Compound	Space group	System	Functional	Remark	Result	experimental value
SnCdTe2	R-3m	-	r²SCAN	doubtful	electronic DOS in a window of about ±0.4 eV centered on the Fermi energy 0.215 states/eV per atom	-
C3Mo2W	P-6m2, hexagonal	-	GGA-PBE	-	electronic DOS in a window of about ±0.4 eV centered on the Fermi energy 0.201 states/eV per atom	-
HfN4Zr3	Pmmm, orthorhombic	zirconium-site bismuth (site 1 of 2), doped with 16.7% bismuth	r²SCAN	-	electronic DOS in a window of about ±0.4 eV centered on the Fermi energy 0.297 states/eV per atom	-
Ti5NiBPb2	Amm2	-	LDA	-	electronic DOS in a window of about ±0.4 eV centered on the Fermi energy 1.107 states/eV per atom; largest on-site spin moment 0.000 μ_B	-
FePd	R-3m	-	GGA-PBE	-	electronic DOS in a window of about ±0.4 eV centered on the Fermi energy 0.920 states/eV per atom; spin polarization near EF -65.00 %; largest on-site spin moment 2.867 μ_B	FePd (CuAu type, P4/mmm): ordered moment = 2.9 μB (for Fe, ordered state)
NbS3Se3W2	-	two-dimensional (2D) nanosheet	RPBE	-	electronic DOS in a window of about ±0.4 eV centered on the Fermi energy 0.360 states/eV per atom	-
CoFeNi	I4mm, tetragonal	nickel-site zinc, doped with 11.1% zinc	GGA-PBEsol	-	electronic DOS in a window of about ±0.4 eV centered on the Fermi energy 1.114 states/eV per atom; spin polarization near EF -48.66 %; total spin moment per cell 41.01 μ_B; largest on-site spin moment 2.450 μ_B	-
diamond-cubic Ge	Fd-3m, cubic	substitutional tin atom, on 1 of 32 sublattice sites	GGA-PBEsol	-	electronic DOS in a window of about ±0.4 eV centered on the Fermi energy 0.041 states/eV per atom	-
GeHgSb2	R3m, rhombohedral	antimony-site sulfur (next to 3 Ge and 1 Hg), on 1 of 14 sublattice sites	LDA	-	electronic DOS in a window of about ±0.4 eV centered on the Fermi energy 0.336 states/eV per atom	-
Ge3Si3C2	P3m1	Ga substituting for Si (site 2 of 3), 1 in 12	GGA-PBE	-	electronic DOS in a window of about ±0.4 eV centered on the Fermi energy 0.197 states/eV per atom	-
δ-Al3Ni2	-	-	GGA-PBEsol	-	electronic DOS in a window of about ±0.4 eV centered on the Fermi energy 0.291 states/eV per atom	-
CHf2N4Ti3	R-3m, rhombohedral	neutral hafnium-on-titanium antisite defect (site 1 of 2), 40-atom supercell	optB88-vdW	-	electronic DOS in a window of about ±0.4 eV centered on the Fermi energy 0.356 states/eV per atom	-
C4Ge7Sn	Cm, monoclinic	carbon-site gallium (site 2 of 4), doped with 8.33% gallium	GGA-PBEsol	-	electronic DOS in a window of about ±0.4 eV centered on the Fermi energy 0.127 states/eV per atom	-
B4MgTi	Immm, orthorhombic	-	GGA-PBE	-	electronic DOS in a window of about ±0.4 eV centered on the Fermi energy 0.257 states/eV per atom; Hill shear modulus 183.4 GPa; polycrystalline Young's modulus (Hill) 419.9 GPa; frequency of the highest optical mode at Γ in the computed cell 813.5 cm⁻¹; free-carrier plasma energy averaged over all directions 4.487 eV; orientationally averaged ρλ figure of merit 12.87 10⁻¹⁶ Ω m²	-
C40 NbSi2	-	-	WC	-	electronic DOS in a window of about ±0.4 eV centered on the Fermi energy 0.323 states/eV per atom	-
C2MoSi	P3m1, trigonal	carbon-site nitrogen (site 4 of 6), on 1 of 24 sublattice sites	GGA-PBEsol	-	electronic DOS in a window of about ±0.4 eV centered on the Fermi energy 0.491 states/eV per atom	-
GeHfSiTi	Pmmm, orthorhombic	-	SCAN	-	electronic DOS in a window of about ±0.4 eV centered on the Fermi energy 0.507 states/eV per atom	-
Al2NP	C222, orthorhombic	phosphorus-site sulfur, biaxially strained by +0.8% in the ordered crystal's own (110) plane, 1 out of 8	PBE+D3(BJ)	-	electronic DOS in a window of about ±0.4 eV centered on the Fermi energy 0.061 states/eV per atom	-
Al6Cu2Ru	Cmmm, orthorhombic	aluminum-site lead (next to 2 Cu and 2 Ru), doped with 8.33% lead	GGA-PBE	-	electronic DOS in a window of about ±0.4 eV centered on the Fermi energy 0.461 states/eV per atom	-
CNbTa	Cm, monoclinic	carbon-site phosphorus (site 2 of 2), doped with 16.7% phosphorus	PW91	-	electronic DOS in a window of about ±0.4 eV centered on the Fermi energy 0.411 states/eV per atom	-
AlCo	R-3m, rhombohedral	-	r²SCAN	doubtful	electronic DOS in a window of about ±0.4 eV centered on the Fermi energy 0.364 states/eV per atom	-
ScTe	P63/mmc, hexagonal	-	GGA-PBEsol	-	electronic DOS in a window of about ±0.4 eV centered on the Fermi energy 0.581 states/eV per atom	-
Ge2MoSi2W	P4mm, tetragonal	-	LAK	-	electronic DOS in a window of about ±0.4 eV centered on the Fermi energy 0.121 states/eV per atom	-
3R-CaSi2	R-3m	Ni substituting for Si, under -1.2% of biaxial strain in the (0001) plane, 1 in 32	GGA-PBEsol	-	electronic DOS in a window of about ±0.4 eV centered on the Fermi energy 0.285 states/eV per atom	-
half-Heusler NiMnSb	F-43m	-	r²SCAN	-	electronic DOS in a window of about ±0.4 eV centered on the Fermi energy 0.265 states/eV per atom; largest on-site spin moment 3.887 μ_B	ordered moment = 3.85 μB (half-Heusler, for Mn, spin moment only, XMCD sum rules)
SbBN2	P3m1	S substituting for N (site 4 of 4), 1 in 16	r2SCAN+rVV10	doubtful	electronic DOS in a window of about ±0.4 eV centered on the Fermi energy 0.129 states/eV per atom	-
SnGeSi	C2	-	GGA-PBE	-	electronic DOS in a window of about ±0.4 eV centered on the Fermi energy 0.111 states/eV per atom	-
Cu2IN2Sc	P-6m2, hexagonal	neutral copper vacancy, 24-atom supercell	LAK	-	electronic DOS in a window of about ±0.4 eV centered on the Fermi energy 0.704 states/eV per atom	-
AgAl2Cu	P2/m, monoclinic	aluminum-site germanium (next to 2 Ag, 6 Al and 4 Cu), 6.25% Ge-doped, at a (001) biaxial strain of +2.4% (ordered structure's axes)	PBE+D3(BJ)	-	electronic DOS in a window of about ±0.4 eV centered on the Fermi energy 0.332 states/eV per atom	-
NaCl-type AsSn	-	arsenic-site antimony, doped with 6.25% antimony	GGA-PBE	-	electronic DOS in a window of about ±0.4 eV centered on the Fermi energy 0.392 states/eV per atom	-
Ba2Cu3LaO6	P4/mmm, tetragonal	barium-site potassium, on 1 of 4 sublattice sites	GGA-PBEsol	doubtful	electronic DOS in a window of about ±0.4 eV centered on the Fermi energy 0.373 states/eV per atom	-
C3GeSi8	Cm, monoclinic	neutral carbon vacancy (site 2 of 3), 36-atom supercell	SCAN	-	electronic DOS in a window of about ±0.4 eV centered on the Fermi energy 0.159 states/eV per atom	-